Simulation summary

## Cd2Zn4S2Te3Se in #8
r2SCANh results
remark: doubtful: it includes the strain energy of another functional's geometry
enthalpy of mixing ΔH_mix from the P3m1 end members CdZn2STe2 and CdZn2SSe2: 5.819 meV per atom